Simulation summary

| compound | symmetry | functional | result |
|---|---|---|---|
| Pd6GaSb | P4/mmm, no. 123 | r2SCAN meta-GGA | 11 component of the elastic stiffness tensor in Voigt notation 226 GPa; 12 component of the elastic stiffness tensor in Voigt notation 145 GPa; 13 component of the elastic stiffness tensor in Voigt notation 144 GPa; 33 component of the elastic stiffness tensor in Voigt notation 221 GPa; 44 component of the elastic stiffness tensor in Voigt notation 72.5 GPa; 66 component of the elastic stiffness tensor in Voigt notation 68.0 GPa |
| C14H22N2Sn | Cmcm, no. 63 | r2SCAN+rVV10 | density-of-states mass of conduction electrons 4.0 m_e; effective DOS N_c (T = 300 K) 2e+20 per cm³; energy offset of the second conduction band from the first 0.00 eV; m_h* 1.3 m_e; effective hole mass for density of states calculations 1.8 m_e; N_v at room temperature 6e+19 per cm³ |
| SrTiTeO6 | P-31c, no. 163 | r2SCAN meta-GGA | average Bader volume of Sr 17.7 Å3; average Bader volume of Ti 6.9 Å3; average Bader volume of Te 8.5 Å3; average Bader volume of O 15.4 Å3 |
| Sr2Ca3Sn4 | P2_1/c, no. 14 | r2SCAN meta-GGA | average Bader volume of Sr 22.7 Å3; average Bader volume of Ca 16.1 Å3; average Bader volume of Sn 50.3 Å3 |
| C30H32N2 | P-1, no. 2 | r2SCAN+rVV10 | electron effective mass m* 4.10 m_e |
| CePaSi2O8 | I-4m2, no. 119 | r2SCAN meta-GGA | electron occupation of the 5d subshell per cerium atom 1.2; centroid of the occupied Ce 5d PDOS (E_VBM = 0) -5.98 eV; electron occupation of the 4f subshell per cerium atom 1.1; centroid of the occupied Ce 4f PDOS (E_VBM = 0) -1.02 eV; electron occupation of the 6d subshell per protactinium atom 1.5; centroid of the occupied Pa 6d PDOS (E_VBM = 0) -6.48 eV |
| C9H12Br2CuN4O3 | P-1, no. 2 | r2SCAN+rVV10 | principal EFG component V_zz at the Cu site -12.4 ×10²¹ V/m²; copper electric field gradient (EFG) asymmetry parameter 0.86; Cu quadrupolar coupling constant C_Q (absolute value) 65.8 MHz; highest pure quadrupole resonance frequency of copper 36.8 MHz |
| Ca2BiZnO5 | Cmc2_1, no. 36 | r2SCAN meta-GGA | effective mass of electrons along the crystallographic c axis 1.1 m_e; effective electron mass in the a direction 1.2 m_e; electron effective mass m_e* along the b direction 3.7 m_e |
| C6H4F2O (difluorophenol) | P2_12_12_1, no. 19 | r2SCAN+rVV10 | mean Bader effective charge Q_B of C 0.27 e; mean Bader effective charge Q_B of H 0.23 e; mean Bader effective charge Q_B of O -1.21 e; mean Bader effective charge Q_B of F -0.69 e |
| Zr6Pb2O | P4/mnc, no. 128 | r2SCAN meta-GGA | reflectance at a wavelength of 450 nm 47 %; reflectance at a wavelength of 550 nm 48 %; reflectance at a wavelength of 633 nm 51 %; reflectance at a wavelength of 650 nm 51 % |
| Gd2O2(SeO4) | I-42m, no. 121 | r2SCAN meta-GGA | net spin moment 0.00 μ_B/atom |
| Ca2Cu2Ga | Immm, no. 71 | r2SCAN meta-GGA | B_0 55 GPa |
| BaAgGe | Pmma, no. 51 | r2SCAN meta-GGA | theoretical bandgap energy 0.00 eV |
| Rb3Li2VF8 | P-3m1 | r2SCAN+U | principal EFG component V_zz at the Li site -0.26 ×10²¹ V/m²; lithium electric field gradient (EFG) asymmetry parameter 0.00; Li quadrupolar coupling constant C_Q (absolute value) 0.248 MHz; highest pure quadrupole resonance frequency of lithium 0.124 MHz; principal EFG component V_zz at the V site 8.50 ×10²¹ V/m²; vanadium electric field gradient (EFG) asymmetry parameter 0.00 |
| Mo3Te2Se7Br10 | P-1, no. 2 | r2SCAN+rVV10 | density-of-states mass of conduction electrons 4.2 m_e; effective DOS N_c (T = 300 K) 2.2e+20 per cm³; energy offset of the second conduction band from the first 0.00 eV; m_h* 3.1 m_e; effective hole mass for density of states calculations 3.3 m_e; N_v at room temperature 1.5e+20 per cm³ |
| CuTcF7 | C2/c, no. 15 | r2SCAN+U | cell volume per atom 15.3 Å³ per atom |
| Sc6GeP2S3 | C2/m, no. 12 | r2SCAN meta-GGA | mean Bader effective charge Q_B of Sc 1.67 e; mean Bader effective charge Q_B of Ge -1.82 e; mean Bader effective charge Q_B of P -1.85 e; mean Bader effective charge Q_B of S -1.50 e |
| AgAl5 | P-3m1, no. 164 | r2SCAN meta-GGA | bandwidth of hyperbolic dispersion 0.00 eV; average interband ε₂ between 800 and 2500 nm 89 |
| TbCoC | P4_2/mmc, no. 131 | r2SCAN meta-GGA | DOS at the Fermi level 0.23 per eV per atom |
| Zr2TaRu5Si2 | P4/mbm, no. 127 | r2SCAN meta-GGA | Im ε_inter at ħω = 3 eV 25; Im ε_inter at ħω = 5 eV 16 |
| SrMg3Au | P21/m | r2SCAN meta-GGA | bulk resistivity times mean free path along the axis where the product is largest 21.2 ×10⁻¹⁶ Ω m² |
| BaAu2InSe4 | I222, no. 23 | r2SCAN+rVV10 | Im ε_inter at ħω = 0.5 eV 6.2; Im ε_inter at ħω = 0.75 eV 8.2; Im ε_inter at ħω = 1 eV 7.3; Im ε_inter at ħω = 1.25 eV 3.8; Im ε_inter at ħω = 1.5 eV 3.1; Im ε_inter at ħω = 2 eV 1.9 |
| Sr2RuIrSi2 | P-4m2, no. 115 | r2SCAN meta-GGA | J_s 0.045 T; spin polarisation P(E_F) 21 % |
| Au7Al2Sn2 | P-1, no. 2 | r2SCAN meta-GGA | G 19.2 GPa; Young's modulus E 53.8 GPa; ν 0.40; density 12.9 g cm⁻³; modulus of hydrostatic compression 83.5 GPa; universal anisotropy index A^U 1.2 |